First-principles data

ordinary C–C bond carrying an added S atom near the interface of SiO₂ on the polar surfaces of 4H-SiC (model 4), 1.1 Å into the 4H-SiC from interface 1, the Si face, (0001), of 4H-SiC against SiO2; HSE06 (remark: one site in one model; shallow levels aren't counted; the defect moves or rebonds away from this site); equilibrium charge state for EF = E_VBM of 4H-SiC 2 e; most stable charge state when EF lies at the CBM of 4H-SiC 0.00 e